Simulation summary

| compound | case | functional | remark | carbon-tin distance in the transition-state geometry, for the bond that forms [angstrom] | silicon-fluorine distance in the transition-state geometry, for the bond that forms [angstrom] | silicon-carbon distance in the transition-state geometry, for the bond that breaks [angstrom] | fluorine-tin distance in the transition-state geometry, for the bond that breaks [angstrom] | lower limit of the imaginary vibrational frequency at the transition state [cm⁻¹] |
|---|---|---|---|---|---|---|---|---|
| fluorinated rutile SnO2(110), with 9.3 F per nm² | ligand transfer F* + Si(CH3)4 → CH3* + SiF(CH3)3, which hands CH3 to a top Sn atom (originally bonded to 5 O and 1 F), 1.29 nm² cell | r²SCAN+rVV10 | sensitive to the slab's thickness | 2.17 | 2.32 | 2.59 | 1.99 | 113 |